First-principles data

ZrTaN (space group P4/nmm) by linear response in PBEsol → dimensionless e-ph coupling constant 0.46
Nb₂Cr₂C₃ (space group C2/m) by linear response in PBEsol → dimensionless e-ph coupling constant 0.42